* Ge3Si (Cm, #8), neutral V_Ge center (site 3 of 9), 36-atom cell, Ge-rich: PET-MAD-S 1.6 (machine-learned potential) formation energy E_f 3.17 eV
* SiSn (R3m, #160): PBEsol cell volume per atom 26.7 Å³/atom
* Cu3Ga2InS3Se3 (P31m, #157): PET-MAD-S 1.6 (machine-learned potential) G_VRH 22.86 GPa, aggregate Young's modulus Y (VRH) 61.54 GPa, highest Γ-point phonon frequency of the simulation cell 303.5 cm⁻¹, excess enthalpy over a mechanical mixture of P3m1 CuInSSe and P3m1 CuGaSSe -7.166 meV atom⁻¹, Poisson's ratio (Voigt–Reuss–Hill average) 0.346, isotropic aggregate V_P 4.386 km/s
* MgZnTe2 (P3m1), (11-20) surface, 11.0 Å film: PBEsol+D3(BJ) (remark: doubtful: it includes the strain energy of another functional's geometry) E_surf 0.51 J/m^2
* CoCu3 (Fm-3m, #225), (110) surface plane, 6.1 Å film: PBE avg. NN distance r_NN 2.453 Å, slab thickness between the outermost nuclei 4.047 Å, smallest interatomic separation 2.425 Å
* CdCl6Cs2Hg (Fm-3m, #225): PET-MAD-S 1.6 (machine-learned potential) cell volume per atom 29.7 Å³/atom
* Ga4LiY (P-6m2, #187), neutral Y_Ga center (7-fold site), 36-atom cell: LDA density of states within about 0.4 eV of the Fermi energy 0.278 states/eV per atom
* NiPd (R-3m, #166), (11-20) surface plane, 4.0 Å film: PBE density of states within about 0.2 eV of the Fermi energy 1.743 states/eV per atom, spin polarization around the Fermi energy -72.39 %, largest single-site spin moment (m_max) 0.909 μ_B
* GeO4Sn (P2/c, #13): HSE06 calculated maximum bandgap in the neighbourhood of the Fermi energy 3.532 eV, calculated ε(lowest unoccupied) − ε(highest occupied) 3.532 eV
* Co2CuTa (P3m1, #156), (11-20) surface plane, 4.0 Å film: PBE density of states within about 0.2 eV of the Fermi energy 0.971 states/eV per atom, spin polarization around the Fermi energy -34.72 %, largest single-site spin moment (m_max) 1.903 μ_B
* La2O6PbSn (R-3, #148), In_Pb center, 1 in 4: PBE substitution energy E_sub 0.62 eV
* tantalum diarsenide (C2/m, #12), Nb_Ta center, 16.7% Nb: PBEsol calculated ε(lowest unoccupied) − ε(highest occupied) 0.000 eV
* zinc-blende InAs (F-43m), N substituting for As, 1 in 16: rev-vdW-DF2 (remark: doubtful: it includes the strain energy of another functional's geometry) substitution energy E_sub 1.14 eV
* zinc-blende mercury selenide, (110) surface plane, 11.1 Å film: PBE E_surf 0.14 J/m^2
* potassium hexafluoroplatinate(IV) (P-3m1, #164), (10-10) surface plane, 20.4 Å film: r²SCAN (remark: doubtful: it includes the strain energy of another functional's geometry) E_surf 0.24 J/m^2
* AlInN4Sc2 (P-4m2, #115), neutral V_N center (next to 2 In and 2 Sc), 32-atom cell: HSE06 (remark: doubtful: the k-mesh, or the interpolation on it, may be too coarse) calculated maximum bandgap in the neighbourhood of the Fermi energy 1.399 eV, net spin magnetic moment per cell 0.000 μ_B, largest single-site spin moment (m_max) 0.000 μ_B